{"formula": "ZnRuO4", "sg": "P2/c, No. 13", "case": "(001) facet, terminated by O over O", "xc": "r2SCAN", "shift of the outer O atoms toward the vacuum, relative to the slab midplane [Å]": -0.21}
{"formula": "Bi6SiTe10", "sg": "R-3m, No. 166", "case": "(0001) facet, terminated by Te over Bi, Te, Bi, Te, Te, Bi, Te and Si, from the bulk band edges", "xc": "HSE06", "EA [eV]": 4.29}
{"formula": "ordered Hf0.5Zr0.5O2", "sg": "Pc, No. 7", "case": "defect pair of Hf-site Sr and Hf-site Ga, alloy with ordered site occupancy", "xc": "r2SCAN", "remark": "the host may rearrange around Ga_Hf–Sr_Hf(-1)", "metastable trap level Et − Ev (-/2-) [eV]": 1.12}
{"formula": "rhombohedral LaAlO3", "sg": "R-3c", "case": "O vacancy, in the growth that favours it most", "xc": "r2SCAN with HSE06 band edges", "remark": "further charges may be stable", "formation energy (EF = Eg/2) [eV]": -1.04}
{"formula": "CuGeSe3", "sg": "C2/m, No. 12", "xc": "r2SCAN+rVV10", "overall nucleus-to-nucleus thickness of the 2D sheet [Å]": 8.26, "interlayer spacing in the crystal [Å]": 9.86, "d_min (interlayer, atom to atom) [Å]": 3.69}
{"formula": "gallium orthoniobate", "sg": "C2/m, No. 12", "case": "Ga-site Si", "xc": "r2SCAN with HSE06 band edges", "remark": "further charges may be stable", "0–0 transition energy for hole capture starting from charge state 0 [eV]": 4.46, "reorganization energy for hole capture by the q = 0 defect [eV]": 0.92, "mean phonon energy Eph for capture of a hole by the 0 charge state [meV]": 84, "lower bound on the Huang–Rhys factor S for hole capture in charge state 0": 11.0, "classical barrier height Eb for nonradiative h⁺ capture at q = 0 [eV]": 3.40, "luminescence peak if a centre of charge 0 captures a hole radiatively [eV]": 3.54}
{"formula": "ordered RhIn0.75Ga0.25", "sg": "P4/mmm, No. 123", "case": "(104) facet, terminated by Rh4In3Ga over Rh4In3Ga", "xc": "r2SCAN", "tensile surface stress τ averaged over in-plane directions [N/m]": 3.3}
{"formula": "CdIn4P4Se", "sg": "R3m, No. 160", "case": "Se-on-P antisite defect, at (0, 0, 0.05) on Wyckoff site 3a, growth optimized to form this defect", "xc": "r2SCAN+rVV10 with HSE06 band edges", "remark": "further charges may be stable", "formation energy (EF = Eg/2) [eV]": -0.41}
{"formula": "CrGeWO6", "sg": "P42nm, No. 102", "case": "(100) facet, terminated by 3 O over CrGeW, from the bulk band edges", "xc": "r2SCAN+U", "ionization energy [eV]": 7.02}
{"formula": "ScSbSe3", "sg": "P21/m", "case": "Sb vacancy, in the growth that favours it most", "xc": "r2SCAN+rVV10 with HSE06 band edges", "remark": "further charges may be stable", "formation energy (charge -3, Fermi level at VBM) [eV]": 1.27}
{"formula": "BiIn2Se4", "sg": "P4/nnc, No. 126", "case": "Se-site As, at the chemical potential limit most favorable to the defect", "xc": "r2SCAN+rVV10 with HSE06 band edges", "formation energy (EF = Eg/2) [eV]": 0.55}
{"formula": "Ta3Ge", "sg": "I-4", "case": "dilute As solute", "xc": "r2SCAN", "remark": "it replaces Ge; with a chemical potential of -1.24 eV for the replaced atom", "enthalpy of solution from the pure element [eV]": -1.61}
{"formula": "PtAu", "sg": "P-3m1, No. 164", "xc": "r2SCAN", "distance between nearest gold atoms [Å]": 2.80, "distance between nearest platinum atoms [Å]": 2.80}
{"formula": "ZnZr(SO4)3", "sg": "R3c, No. 161", "case": "(11-20) facet, terminated by 4 O over S and S, from the bulk band edges", "xc": "r2SCAN", "ionization energy [eV]": 9.77}
{"formula": "Li8Ta2O9", "sg": "P-1", "case": "interstitial H, in the growth that favours it most", "xc": "r2SCAN with HSE06 band edges", "formation energy (EF = Eg/2) [eV]": 0.81}
{"formula": "Co3IrSe8", "sg": "C2/m, No. 12", "xc": "r2SCAN+rVV10", "interlayer spacing in the crystal [Å]": 5.14, "d_min (interlayer, atom to atom) [Å]": 3.22}